compound, space group, system, theory, remark, highest Γ-point phonon frequency [cm^-1]
BePbZn2S4, No. 121, using the BeHgZn2S4 cell parameters, HSE06, without LO-TO splitting, 581
MgRuSn, No. 47, using the MgRuGa cell parameters, HISS, without LO-TO splitting, 385
ordered Si0.5Ge0.5O2, No. 1, -, MACE-MPA-0 (machine-learned potential), without LO-TO splitting, 1076
BaRh2As, No. 166, -, HSE06, without LO-TO splitting, 219
ordered Cs0.5Na0.5Cl, No. 129, -, LDA, without LO-TO splitting, 265
Ba2AgCuSb2, P-6m2, -, r2SCAN, without LO-TO splitting, 163
HfZr3Pt2, P4mm, -, PBEsol, without LO-TO splitting, 227
In4Ga3P2As5, No. 160, -, r2SCAN, without LO-TO splitting, 335